cubic NbW₃ [Fm3̄m] | DFT-PBEsol | elastic constant C44: 117.0 GPa | Poisson's ratio (Hill average): 0.304 | longitudinal speed of sound in a polycrystal: 5.274 km/s | transverse speed of sound in a polycrystal: 2.796 km/s | elastic Debye temperature: 368.8 K
monoclinic In₂B₂AlP₅ [Cm] | SevenNet-l3i5 (machine-learned potential) | shear modulus (Hill average): 31.63 GPa | Young's modulus (Hill average): 84.55 GPa
tetragonal Gd₂CuO₄ [I4/mmm], -1.5% biaxial strain in the (001) plane | DFT-PBE | magnetic moment: 2.0 μB per atom
AlN, +2% biaxial strain in the (0001) plane, other dimensions held | DFT-HSE06 | theoretical band gap: 4.9 eV; vs measured: unstrained AlN (adamantine, P63mc): band gap 6.2 eV (300 K)